First-principles data

* amorphous HfO2 with 6.7 F per nm², reaction MoCl5 → MoCl4* + Cl*, 1.19 nm² cell: r2SCAN+rVV10 (remark: this method missed its lab check on barriers; a lower path may exist; one patch of a glass that a learned potential made; the slab has a lower form) activation barrier (from the adsorbed state) 0.06 eV, transition-state energy (relative to the separated reactants) -1.71 eV
* clean (0001) facet of Ru, reaction AlHMe2 → AlHMe* + Me* (AlHMe2 = hydridodimethylaluminium), surface cell area 1.01 nm², p = 10 Pa: transition-state theory on rev-vdW-DF2//r2SCAN+rVV10 (remark: this method missed its lab check on sticking probabilities; an upper limit; no saddle was found; other bonds change too) log10 of the net rate per site in s⁻¹, ignoring competing reactions (150 °C) 4.5, log10 of the net rate per site in s⁻¹, ignoring competing reactions (250 °C) 4.5, log10 of the net rate per site in s⁻¹, ignoring competing reactions (350 °C) 4.4, log10 of the net rate per site in s⁻¹, ignoring competing reactions (450 °C) 4.4
* clean (100) facet of Cu, reaction C4H9S* → C4H8 + SH* at a full inhibitor layer of butanethiol (bound by BuSH → C4H9S* + ½ H2; 5.9 per nm²), 1.01 nm² surface unit cell: transition-state theory on rev-vdW-DF2//r2SCAN+rVV10 (remark: r2SCAN+rVV10 missed its lab check on layers' densities and losses; with estimated vibrations) Arrhenius activation energy of the forward reaction (250 °C) 1.46 eV, log10 of the rate constant of the forward reaction in s⁻¹ (250 °C) -0.6, log10 of the reverse rate constant in s⁻¹ (250 °C) 8.6
* amorphous SiO2 with 4.1 OH per nm², reaction O-[C3H9Si]* + NiCp2 → O-Ni(C5H5)* + [C3H9Si]C5H5 (NiCp2 = bis(cyclopentadienyl)nickel) at a full inhibitor layer of (dimethylamino)trimethylsilane (bound by SiMe3(NMe2) + H* → SiC3H9* + C2H7N; 2.8 per nm²), 1.45 nm² cell, gas at 10 Pa: transition-state theory on rev-vdW-DF2//r2SCAN+rVV10 (remark: not checked against measurements; its electronic state is in doubt; one patch of a glass that a learned potential made; the slab has a lower form; with estimated vibrations) log10 of the net rate per site in s⁻¹, ignoring competing reactions (150 °C) -34.4, log10 of the net rate per site in s⁻¹, ignoring competing reactions (250 °C) -27.8, log10 of the net rate per site in s⁻¹, ignoring competing reactions (350 °C) -23.3
* pristine (100) surface of TiN, reaction Mo(CO)6 → Mo(CO)5* + CO* at a full inhibitor layer of pivalic acid (bound by tBuCOOH → C5H9O2* + ½ H2; 3.9 per nm²), less one molecule per cell,, 1.78 nm² surface unit cell: r2SCAN+rVV10 Bader charge of the reacting Ti atom at the transition state 1.91 e, Bader charge of the reacting Mo atom at the transition state 1.43 e, Bader charge of the reacting C atom at the transition state 0.76 e
* clean (110) facet of W, reaction Hf(MeCp)2Me2 → C14H19Hf* + H* (by C-H scission; Hf(MeCp)2Me2 = dimethylbis(methylcyclopentadienyl)hafnium) at a full inhibitor layer of bis(dimethylamino)dimethylsilane (bound by SiMe2(NMe2)2 → SiC4H12N* + C2H6N*; 1.3 per nm²), surface cell area 1.48 nm², p = 10 Pa: transition-state theory on r2SCAN+rVV10 (remark: not checked against measurements; assumes that the H is carried off; the inhibitors move aside, over an unknown barrier; with estimated vibrations) log10 of the net rate per site in s⁻¹, ignoring competing reactions (150 °C) -9.8, log10 of the net rate per site in s⁻¹, ignoring competing reactions (250 °C) -8.5, log10 of the net rate per site in s⁻¹, ignoring competing reactions (350 °C) -7.7
* bare Mo(110), reaction [C4H9S]* + Ta(NtBu)(NMe2)3 → NMe2* + [C4H9S]Ta(NtBu)(NMe2)2 (Ta(NtBu)(NMe2)3 = (tert-butylimido)tris(dimethylamido)tantalum) at a full inhibitor layer of butanethiol (bound by BuSH → C4H9S* + ½ H2; 5.9 per nm²), less one molecule per cell,, 1.54 nm² cell, gas at 10 Pa: transition-state theory on rev-vdW-DF2//r2SCAN+rVV10 (remark: not checked against measurements; a structure isn't fully relaxed; a surface atom is drawn up, over an unknown barrier; from a constrained structure, not a true saddle; its electronic state is in doubt; the final products' energy is unknown; with estimated vibrations) log10 of the net rate per site in s⁻¹, ignoring competing reactions (150 °C) -79.3, log10 of the net rate per site in s⁻¹, ignoring competing reactions (250 °C) -65.3, log10 of the net rate per site in s⁻¹, ignoring competing reactions (350 °C) -55.8